Task: estimate the PBE0-D3(BJ)/SMD//B3LYP-D4 result for neutral Ta–O bond hydrolysis in TaO(OH)₂–OTaO(OH)₂ (Ta₂O₅ cluster model) in water (hydrolysis in pure water, 6 additional explicit water molecules) (remark: this method missed its lab check; includes the metal's uptake of water; the metal may hold too few waters; forms with a further bridge, which can be much lower, were left out).
Answer: Gibbs free energy of association of the separated reactants into the reactant complex at 25 °C -90.7 kJ/mol, free energy change from the separate reactants to the Ta-O bond-breaking transition state at 25 °C -28.1 kJ/mol and relative Gibbs energy of the post-reaction complex (25 °C, separated reactants as zero) -53.3 kJ/mol

Task: estimate the LC-ωPBE-D3(BJ)/SMD//B3LYP-D4 result for Si–Ge bond cleavage in Si(SiH₃)₂(OH)-GeH₃ (a cluster model of SiGe) by OH⁻ in aqueous solution (microsolvated by 3 extra waters, 1 mol/L etchant, associative route) (remark: this method missed its lab check).
Answer: Gibbs free energy of association of the separated reactants into the reactant complex at 25 °C -12.9 kJ/mol, Gibbs free energy difference ΔG at 25 °C of transition state 1 (Si-O formation accompanied by H transfer) with respect to the sum of the isolated reactants 36.6 kJ/mol, ΔG(INT1, adduct) at 25 °C relative to separated reactants 20.1 kJ/mol, relative Gibbs energy ΔG of INT2 (bond cleaved, incoming group bound to the central atom, 25 °C, separated reactants as zero) 3.1 kJ/mol, Gibbs energy ΔG of transition state 3 (hydrogen transfer step) with respect to infinitely separated reactants at 25 °C 14.4 kJ/mol and relative Gibbs energy of the post-reaction complex (25 °C, separated reactants as zero) -70.3 kJ/mol